{"compound": "MnGa₂I₈(110) surface", "space_group": "C2/m, #12", "method": "the study of adsorption in HSE06 (starting from r2SCAN's structures)", "E_ads of CO (HSE06) [eV]": -0.01}
{"compound": "AgNi(CN)₄(001) surface", "space_group": "Cmcm, #63", "method": "the study of adsorption in HSE06 (starting from r2SCAN+rVV10's structures)", "E_ads of CO (HSE06) [eV]": -0.07}
{"compound": "La₂MgVO₆(101̄4) surface", "space_group": "R3̄, #148", "method": "the study of adsorption in HSE06 (starting from r2SCAN's structures)", "E_ads of CO (HSE06) [eV]": -0.27}
{"compound": "AgZn₂InS₄(102) surface", "space_group": "I4̄2m, #121", "system": "slab: large", "method": "the study of adsorption in HSE06 (starting from r2SCAN's structures)", "E_ads of CO (HSE06) [eV]": -0.23}
{"compound": "B20 PtGa(100) surface", "method": "the study of adsorption in HSE06 (starting from r2SCAN's structures)", "E_ads of CO (HSE06) [eV]": -1.325}
{"compound": "VRu4Ga3", "space_group": "I4/mmm", "system": "(100) surface", "method": "the study of adsorption in HSE06 (starting from r2SCAN's structures)", "E_ads of CO (HSE06) [eV]": -2.375}
{"compound": "Ru₂Pt(001) surface", "space_group": "I4/mmm, #139", "method": "the study of adsorption in HSE06 (starting from r2SCAN's structures)", "E_ads of CO (HSE06) [eV]": -2.256}
{"compound": "As₄Se₄(010) surface", "space_group": "P2₁/c, #14", "method": "the study of adsorption in HSE06 (starting from r2SCAN+rVV10's structures)", "E_ads of CO (HSE06) [eV]": -0.03}